First-principles data

Within r2SCAN+rVV10, tetragonal Fe1 Nd1 Te3 (space group P4/nmm) is found to have an E_form of -0.88 eV/atom.